| Crystal | Symmetry | Theory | Remark | V2O5–Nb2O5 mixing energy (Pmmn endmembers as reference) [meV atom⁻¹] |
|---|---|---|---|---|
| niobium vanadium oxide (NbV3O10) | Pm | rVV10 | doubtful: the cell and its end members may not have kept one structure | 15.57 |
| niobium vanadium oxide (Nb3VO10) | Pm | HSE06+D3 | doubtful: the cell and its end members may not have kept one structure | 13.46 |